Computed values

cubic boron arsenide (F-43m), complex of antisite As on the B sublattice and Si on the B site, in its lowest form at each charge by HSE06 hybrid DFT (remark: the pair may not be bound; it may have changed its form; not checked against measurements) => E_f(ε) − E_f(0) for charge state q = +1 with EF at the VBM, biaxial strain ε = -2% in the (001) plane, most favorable orientation 868 meV, E_f(ε) − E_f(0) for charge state q = +1 with EF at the VBM, biaxial strain ε = +2% in the (001) plane, most favorable orientation -765 meV, strain-induced shift in formation energy for the lowest-energy defect orientation, uniaxial stress along [110], +1% strain, q = +1, EF = E_VBM -244 meV